substitutional Ta on the Al site at the Σ5 (210)[001] symmetric tilt grain boundary in L1₂-ordered Al3Sc (1.12 nm² per solute atom) was studied in RPBE (remark: not checked against measurements), where its lowest segregation energy, referenced to a substitutional site in bulk Al3Sc (negative values favour segregation) equals -0.65 eV.